Computed values

Formula & Symmetry & Functional & Mean atomic volume [Å^3/atom] \\
\hline
In$_3$Ni$_3$Y$_2$La & Amm2 & r2SCAN & 20.7 \\
WCs$_3$Cl$_7$ & P4/mbm & r²SCAN+U+rVV10 & 32.3 \\